Computed values

Formula  Space group  System  Theory  Remark  Result
cubic Cs2SiF6(110) surface  No. 225  12.5 Å film  HSE06@PBE  -  ionization potential 9.66 eV
monoclinic Sn2PtS3Se3  No. 8  neutral V_Se defect (site 1 of 3), 36-atom cell  r2SCAN+rVV10  -  theoretical widest gap near the Fermi level 0.644 eV; theoretical gap between filled and empty levels 0.644 eV
monoclinic Sc3In2GaN6  No. 12  -  PBE  -  density 6.097 g/cm³; mean distance to the nearest neighbour 2.224 Å; lattice constant a 10.21 Å; lattice constant b 4.540 Å; lattice constant c 6.439 Å; β of the conventional cell 109.0 °
trigonal ordered Ta0.25Nb0.75Cr2  No. 156  -  PBEsol  -  formation energy -0.04 eV per atom
cubic CaLaCd2  No. 225  -  r²SCAN  -  lattice constant a 7.749 Å
monoclinic Ir2PtNiSi4  No. 6  -  LDA  -  density of states within about 0.4 eV of the Fermi level 0.254 states/eV per atom
Sn2S2SeTe  Cm  sheet, 1 layer  LDA  doubtful  work function 5.62 eV
hexagonal InAl3C3  No. 187  Sn_In defect, 1 in 4  PBEsol  -  substitution energy -0.08 eV
trigonal GaAl2N3  No. 164  neutral Al_N defect (next to 6 Al), 24-atom cell  LDA  doubtful: the moment doesn't fit the electron count, so bands are partly filled on this k-mesh  net spin moment of the cell 0.623 μB; largest spin moment on one atom 0.122 μB
rhombohedral CuInSe2  No. 160  -  PET-OMat-S (machine-learned potential)  -  lowest optical phonon at the zone centre (negative if imaginary) 35.88 cm⁻¹
cubic KSrNbPO6  No. 216  Ta_Nb defect, 1 in 4  r²SCAN  -  lattice constant a 7.582 Å; mean distance from the doped site to its 6 nearest neighbours 2.018 Å; change in volume per atom 0.151 %
rhombohedral ordered In0.2Ga0.8As0.8Sb0.2  No. 160  -  PBEsol  -  bulk modulus 61 GPa